Computed values

GGA-PBEsol run on Ga2BSb3 (P3m1) finished: Debye temperature Θ_D from the average sound velocity = 289.3 K
Tersoff (force field) run on SiGe (Pmma) finished: Debye temperature Θ_D from the average sound velocity = 448.7 K
r²SCAN run on RbCSeF3 (P2_1/c) finished: Debye temperature Θ_D from the average sound velocity = 134.3 K
GGA-PBE run on SnSi7 (P-4m2) finished: Debye temperature Θ_D from the average sound velocity = 501.3 K
PET-OMat-S+D3(BJ) (machine-learned potential) run on KBaI3 (Pnma) finished: Debye temperature Θ_D from the average sound velocity = 96.31 K
r²SCAN run on MgZnGe2O6 (R3), in the unit cell of MgZnSn2O6 finished: Debye temperature Θ_D from the average sound velocity = 398.2 K
PET-OMat-S (machine-learned potential) run on In3As2Sb (Imm2) finished: Debye temperature Θ_D from the average sound velocity = 212.7 K
GGA-PBEsol run on CuAu-ordered InGaP2 (P-4m2) finished: Debye temperature Θ_D from the average sound velocity = 350.0 K
vdW-DF2 run on NiAg (R-3m) finished: Debye temperature Θ_D from the average sound velocity = 263.0 K
PET-OMat-S (machine-learned potential) run on CuPdOSe (Cm) finished: Debye temperature Θ_D from the average sound velocity = 258.3 K
revPBE run on MgCoTe2 (P-4m2) (remark: not the ground state; doubtful) finished: Debye temperature Θ_D from the average sound velocity = 184.5 K
PET-OMat-S (machine-learned potential) run on 2H-Au finished: Debye temperature Θ_D from the average sound velocity = 109.0 K [measured: Au (Fm-3m): Debye temperature = 175 K (from electrical resistivity)]
GGA-PBEsol run on Sc2GaAlO6 (P-6m2) finished: Debye temperature Θ_D from the average sound velocity = 700.8 K
PET-MAD-S 1.6 (machine-learned potential) run on WReO6 (P4/mmm) finished: Debye temperature Θ_D from the average sound velocity = 582.9 K
GGA-PBEsol run on HfNbNO3 (P2_1) finished: Debye temperature Θ_D from the average sound velocity = 545.6 K
GGA-PBEsol run on InGaAlN3 (P3m1) finished: Debye temperature Θ_D from the average sound velocity = 547.2 K
GFN1-xTB (tight binding) run on SnSi11 (P-4m2) finished: Debye temperature Θ_D from the average sound velocity = 466.4 K
LDA run on D022 TaAl3 (I4/mmm) finished: Debye temperature Θ_D from the average sound velocity = 534.2 K
GGA-PBEsol run on HfWC (P3m1) finished: Debye temperature Θ_D from the average sound velocity = 384.9 K
GGA-PBEsol run on LaLuO3 (P-3m1) finished: Debye temperature Θ_D from the average sound velocity = 273.9 K
GGA-PBE run on WN (P6_3mc) finished: Debye temperature Θ_D from the average sound velocity = 333.5 K
MACE-MPA-0 (machine-learned potential) run on wurtzite CdO (P63mc) finished: Debye temperature Θ_D from the average sound velocity = 224.1 K [measured: CdO (cubic, Fm-3m): Debye temperature = 415 K]
PET-OMAD-S (machine-learned potential) run on Si8C7Ge (Pm) finished: Debye temperature Θ_D from the average sound velocity = 930.6 K
GGA-PBEsol run on Zn2AsH (P4/mmm) finished: Debye temperature Θ_D from the average sound velocity = 290.9 K
r²SCAN run on CoPtAl2 (Fm-3m) finished: Debye temperature Θ_D from the average sound velocity = 432.8 K
r²SCAN run on AlN (Fm-3m) finished: Debye temperature Θ_D from the average sound velocity = 1223 K [measured: AlN (wurtzite, P63mc): Debye temperature = 680 °C]
LDA run on PtPb2 (P-3m1) finished: Debye temperature Θ_D from the average sound velocity = 122.2 K
PBE+D3(BJ) run on In3P2Sb (Imm2) (remark: doubtful) finished: Debye temperature Θ_D from the average sound velocity = 247.7 K
rigid-ion Morse (force field) run on Mg3ZnO4 (Cmmm) finished: Debye temperature Θ_D from the average sound velocity = 754.3 K
GFN1-xTB (tight binding) run on Al4P2AsSb (Cm) finished: Debye temperature Θ_D from the average sound velocity = 342.6 K
GGA-PBE run on RuRhAgAl (F-43m) finished: Debye temperature Θ_D from the average sound velocity = 339.3 K
GGA-PBEsol run on In3GaN2As2 (P-4m2) finished: Debye temperature Θ_D from the average sound velocity = 248.2 K